Computed values

Compound	Symmetry	Method	Remark	Formation energy [eV per atom]
MgTaRuIr	F-43m	DFT-r2SCAN	-	-0.6
LaLu5IrSe2	Amm2	PET-MAD-S 1.6 (machine-learned potential)	doubtful: it relaxed to a cell whose proportions differ from the given one's by over 8%	-0.9
SO2	P21	PBEsol+D3	-	-1.1
TaZr3SnO10	R3m	MACE-MPA-0 (machine-learned potential)	-	-3.0